Calculated properties

Compound	Symmetry	System	Functional	Result
Cr2MoVN4	P3m1	P3m1-ordered, unlike-pair fraction 9%	PBEsol+DMFT	calculated energy gap 0.00 eV
Sn$_{2}$TiS$_{2}$Te$_{2}$Se$_{2}$	C2/m, #12	biaxial ε$_{∥}$ = -2%, (100) plane	r2SCAN+D3(BJ)	mean atomic volume 26.1 Å³ per atom